A sheet of B2O3 (R-3c) (3 layers) was studied in LDA, where its electron affinity χ equals 2.90 eV.
Within HSE06@PBE, a nanosheet of As$_{4}$P$_{3}$I$_{3}$ (remark: doubtful) is found to have an electron affinity χ of 5.02 eV.
The (100) surface of YNbO4 (P21) (10.2 Å film) was studied in r2SCAN, where its electron affinity χ equals 3.80 eV.
Within PW91, the (110) surface of MgCdO2 (P4/mmm) (4.6 Å film) is found to have an electron affinity χ of 3.87 eV.